First-principles data

formula & symmetry & theory & result \\
\hline
VMoP2 & Imm2 & r²SCAN & unscreened Drude plasma energy 4.04 eV; minimum Drude plasma frequency over polarization directions 3.80 eV; lowest plasmon excitation energy 22.07 eV; solar absorptance at zero transmittance 49 %; light transmittance τ_v of a 10 nm layer 21 %; hyperbolic window width 0.00 eV \\
Hf6Al2N & Fm-3m & r²SCAN & unscreened Drude plasma energy 2.26 eV; lowest plasmon excitation energy 14.85 eV; −ε′/ε″ (633 nm) 0.09; solar absorptance at zero transmittance 44 %; light transmittance τ_v of a 10 nm layer 29 %; mean ε2 over 800–2500 nm (interband only, no Drude term) 43 \\